DFT results

At the WC level, L12 Fe₃Ga (under uniaxial strain of +0.75% in the [111] direction) shows a calculated bandgap energy of 0.00 eV.
According to MN12-SX, AuAlTe₂ (space group I4̄2d, no. 122) has a calculated bandgap energy of 1.22 eV.
At the DFT-r2SCAN level, MnFe₂PtNi₂ (space group P4mm, no. 99) (remark: doubtful) shows a ΔE_f of -0.22 eV atom⁻¹.
At the HSE06+D3(BJ) level, In₂GaTe₂S (space group P4mm, no. 99) shows a N(E) within ~0.2 eV of E_F of 0.271 states/eV per atom.
At the DFT-r2SCAN level, SiNi3Ge2 (space group P3m1) (remark: doubtful: it includes the strain energy of another functional's geometry) shows a ΔE_f of -0.11 eV atom⁻¹.
At the BEEF-vdW level, NbMoSeTe₃ (space group P6̄m2, no. 187) (under uniaxial strain of -2.25% in the [11̄00] direction) shows a N(E) within ~0.4 eV of E_F of 0.635 states/eV per atom, a ΔE vs. the undeformed cell of 3.663 meV atom⁻¹ and an applied uniaxial stress (σ > 0 for tension) of -1.899 GPa.
At the DFT-HSE06 level, Mn₆AlGe (space group P6̄m2, no. 187) (remark: not the ground state) shows a N(E) within ~0.2 eV of E_F of 0.508 states/eV per atom, a spin polarisation of the electronic states near the Fermi level of -52.57 % and a largest on-site spin moment of 4.281 μB.
At the DFT-PBEsol level, Sc₃As₄ (space group I4̄3d, no. 220) shows an atomic volume of 18.8 Å^3/atom.
According to AK13, Sc₄AlSiNO₈ (space group P2₁/c, no. 14) (in the Y₄AlSiNO₈ lattice) has a calculated lowest direct bandgap of 4.014 eV.
At the DFT-PBEsol level, ZnRh7 (space group Fm-3m) (remark: doubtful) shows a N(E) within ~0.2 eV of E_F of 1.171 states/eV per atom.
According to DFT-r2SCAN, YIn₃N₄ (space group Pm3̄m, no. 221) (in the ScIn₃N₄ lattice) has a calculated lowest direct bandgap of 0.775 eV.
According to DFT-r2SCAN, K₂CuAuBr₆ (space group I4/mmm, no. 139) (in the K₂CuAuCl₆ lattice) has an average distance from each atom to its closest neighbor of 2.654 Å and a first-shell ⟨d⟩ at the Br site of 2.457 Å.